Computed values

compound & space group & case & functional & remark & result \\
\hline
hexagonal UPtGe & P$\bar{6}$2m & - & PET-OMat-S (machine-learned potential) & - & VRH shear modulus G 23.94 GPa; aggregate Young's modulus Y (VRH) 67.24 GPa; elastic constant C$_{11}$ 134.6 GPa; elastic constant C$_{12}$ 98.87 GPa; elastic constant C$_{13}$ 108.8 GPa; elastic constant C$_{33}$ 171.5 GPa \\
orthorhombic Ba$_{3}$ScAlO$_{6}$ & Cmmm & - & DFT-PBEsol & - & directionally averaged hole effective mass (harmonic mean) 1.290 m_e; relative energy vs. Cmcm ordering 2.118 meV per atom \\
orthorhombic Nb$_{5}$Ag & Cmmm & uniaxially strained by +0.8% along [001] & DFT-PBEsol & - & V/N 17.3 Å^3/atom \\
hexagonal HfNi$_{7}$ & P$\bar{6}$m2 & - & DFT-r2SCAN & - & ρ$_{calc}$ 10.54 g/cm3; average nearest-neighbor distance ⟨d$_{NN}$⟩ 2.472 Å; cell length a 5.100 Å; lattice parameter c 4.122 Å; mean Hf-site bond distance (CN = 12) 2.569 Å \\
tetragonal BeHg$_{4}$Te$_{5}$ & I$\bar{4}$ & biaxially strained by +0.8% in the (001) plane & DFT-r2SCAN & - & V/N 32.6 Å^3/atom \\
NbW3Ni4Ge4 & Pm & -0.75% biaxial strain in the (001) plane & DFT-HSE06 & - & DOS near E$_{F}$ (about ±0.4 eV) 0.296 states/eV per atom; strain energy E$_{s}$ 1.636 meV per atom; average in-plane stress (tensile positive) -2.626 GPa \\
rhombohedral Hg$_{2}$Cd$_{5}$S$_{4}$Se$_{3}$ & R3m & constrained to the Hg$_{2}$Zn$_{5}$S$_{4}$Se$_{3}$ lattice & DFT (LDA) & - & calculated band gap 0.22 eV \\
tetragonal Nb$_{4}$Re & I4/m & - & WC & doubtful: it includes the strain energy of another functional's geometry & formation energy -0.15 eV per atom \\